According to r2SCAN+U, the potassium uranium tantalum oxide K2UTaO6 in No. 225 has an elastic stiffness C11 of 347 GPa, an elastic stiffness C12 of 85.8 GPa and an elastic stiffness C44 of 69.9 GPa. According to r2SCAN, the Ta-W-Cr compound Ta2WCr in No. 225 has a formation enthalpy of 0.03 eV per atom. At the r2SCAN level, the Mg-Rh-Ga compound MgRh4Ga3 in No. 166 shows a bulk resistivity times mean free path along the axis where the product is largest of 21.3 ×10⁻¹⁶ Ω m². At the r2SCAN level, the nickel cobalt iron sulfide Ni4CoFeS8 in No. 216 shows a shear modulus G of 36.0 GPa, a modulus of elasticity of 94.8 GPa, a lateral contraction ratio ν of 0.32, a calculated density of 4.59 g/cm^3, a bulk modulus of 86.7 GPa and an A^U of 0.37. At the r2SCAN level, the Ti-Cr-Ni compound TiCr2Ni9 in No. 123 shows a mean Bader basin volume V_Bader of Ti of 8.7 Å^3, a mean Bader basin volume V_Bader of Cr of 9.8 Å^3 and a mean Bader basin volume V_Bader of Ni of 11.7 Å^3. At the HSE06 level, the potassium beryllium hydride KBeH3 in No. 14 shows a computed energy band gap of 5.31 eV. According to r2SCAN+rVV10, C4H2N2O2STl2 in No. 14 has an occupation n_6s per Tl atom of 1.9, a thallium 6s band centre (filled states only, valence band top at zero) of -3.55 eV, an occupation n_6p per Tl atom of 0.7, a thallium 6p band centre (filled states only, valence band top at zero) of -3.50 eV, an occupation n_2p per C atom of 2.3 and a carbon 2p band centre (filled states only, valence band top at zero) of -6.03 eV. At the r2SCAN+U level, Mn3Sn(PO4)4 in No. 6 shows a density of states effective mass for electrons of 4.8 mₑ, a CB effective density of states at room temperature of 2.6e+20 per cm³, a ΔE to next CB (same spin) of 0.25 eV, an effective mass of a hole (m*h) of 3.9 mₑ, an effective hole mass for density of states calculations of 5.6 mₑ and a Nv at room temperature of 3.3e+20 per cm³. According to r2SCAN+U, the potassium nickel fluoride K2Ni3F8 in No. 12 has a magnetic moment of 0.46 Bohr magnetons per atom. At the r2SCAN+rVV10 level, C4H6N2O6 in No. 2 shows an occupation n_2p per C atom of 1.9, a carbon 2p band centre (filled states only, valence band top at zero) of -6.71 eV, an occupation n_1s per H atom of 0.4, a hydrogen 1s band centre (filled states only, valence band top at zero) of -7.43 eV, an occupation n_2p per O atom of 4.7 and an oxygen 2p band centre (filled states only, valence band top at zero) of -3.48 eV. At the r2SCAN level, the Cu-Au-Al compound CuAuAl2 in No. 25 shows a density of states at the Fermi level of 0.25 per eV per atom. According to r2SCAN, the lanthanum indium germanide La4In3Ge in No. 25 has a volume of 31.6 Å³/atom. According to r2SCAN, Pd3SnSb2 in P21/m has a formation enthalpy of -0.38 eV per atom. According to r2SCAN, V12MnSi3 in Pmmm has a bulk modulus B of 185 GPa. According to r2SCAN, the Ni-Pd-Cu-Al compound NiPdCuAl in No. 119 has an EFG tensor eigenvalue Vzz for Al of -0.65 ×10²¹ V/m², an EFG asymmetry parameter η at the Al site of 0.00, a magnitude of e²qQ/h at the Al site of 2.31 MHz and a frequency of the uppermost Al NQR line of 0.694 MHz. According to HSE06, the rubidium lutetium oxide RbLuO2 in No. 194 has a computed energy band gap of 5.17 eV. At the r2SCAN level, the calcium magnesium ruthenium hydride CaMgRuH6 in No. 216 shows a formation enthalpy of -0.54 eV per atom. According to r2SCAN+U, the barium iron fluoride BaFeF4 in No. 36 has a density of states effective mass for electrons of 0.87 mₑ, a CB effective density of states at room temperature of 2.1e+19 per cm³, a ΔE to next CB (same spin) of 0.15 eV, an effective hole mass for density of states calculations of 40 mₑ, a Nv at room temperature of 6.2e+21 per cm³ and a splitting between the top valence band and the next same-spin band of 0.00 eV. At the r2SCAN level, nickel ditelluride in No. 205 shows a mean Bader basin volume V_Bader of Ni of 13.1 Å^3 and a mean Bader basin volume V_Bader of Te of 27.3 Å^3. At the r2SCAN level, the scandium hafnium silicide Sc5Hf5Si6 in No. 38 shows a ħω_p of 2.60 eV, a r.m.s. Fermi speed of 2.63 ×10⁵ m/s, a ρ0λ product of 20.5 ×10⁻¹⁶ Ω m², a plasma frequency along the direction where it is lowest of 2.19 eV, a maximum plasma energy ħω_p of 3.04 eV and a ρλ product along the best axis of 15.8 ×10⁻¹⁶ Ω m². At the r2SCAN level, the Ba-Ru-In-Ga compound BaRuInGa2 in No. 123 shows an occupation n_5p per In atom of 2.1, a centroid of the occupied In 5p PDOS (EF = 0) of -2.73 eV, an occupation n_4s per Ga atom of 1.3, a centroid of the occupied Ga 4s PDOS (EF = 0) of -6.37 eV, an occupation n_4p per Ga atom of 2.1 and a centroid of the occupied Ga 4p PDOS (EF = 0) of -2.80 eV. At the r2SCAN+rVV10 level, C10H14B2Cl4N2O4Pt in No. 2 shows an occupation n_3p per Cl atom of 5.5 and a chlorine 3p band centre (filled states only, valence band top at zero) of -2.46 eV. At the r2SCAN level, the rubidium potassium zinc fluoride Rb3KZn2F9 in No. 164 shows a formation enthalpy of -2.68 eV per atom. According to r2SCAN, the Ba-Pd-In-Sn compound BaPd2InSn in No. 129 has an occupation n_5p per In atom of 2.2, a centroid of the occupied In 5p PDOS (EF = 0) of -2.24 eV, an occupation n_5s per Sn atom of 1.5, a centroid of the occupied Sn 5s PDOS (EF = 0) of -7.20 eV, an occupation n_5p per Sn atom of 2.8 and a centroid of the occupied Sn 5p PDOS (EF = 0) of -2.58 eV.